[r2SCAN+rVV10] Li4La5Se7 [P-3m1]: V/N = 24.4 Å³ per atom